DFT results

interstitial O in amorphous InGaZnO4 of low density (5.53 g/cm³) (at a site where it rests at charge 0 as a peroxide ion, with O bonded to Zn at 2.05 Å, Zn at 2.05 Å, Zn at 2.35 Å, and O bonded to Zn at 2.14 Å, In at 2.20 Å, In at 2.26 Å) was studied in HSE06 (relaxed in HSE06) (remark: a learned potential made the glass; not checked against measurements, and a related check on crystals missed; the RPA puts such levels lower in energy; one site in one model), where its (0/2-) defect level below the bottom of the conduction band equals 1.03 eV.